Q: What does DFT-r2SCAN give for titanium substituting for silicon (Ti_Si) in orthorhombic zirconium silicide (ZrSi2) in #63 (the lowest of the inequivalent sites)?
A: The Ti Bader charge is 0.90 e, the magnetic moment on the Ti atom is 0 μ_B, the relaxation volume is 5.6 Å³, the closest Ti-Si contact is 2.69 angstrom and the closest Ti-Zr contact is 2.76 angstrom.

Q: What does r²SCAN on r²SCAN+rVV10 geometries give for a surface Ti atom (bonded to 3 N, and to 2 O of the adsorbate; 0.8 Å above the adsorbate-free surface's top heavy atom) beside intact adsorbed O2 on TiN(111) with a complete NH monolayer at the would-be N positions (coverage 1.08 per nm²) (remark: an idealized termination; a bond of the surface opens)?
A: The Ti Bader charge (ground state) is 2.10 e and the Ti Bader charge (core-hole state, incl. hole charge) is 1.81 e.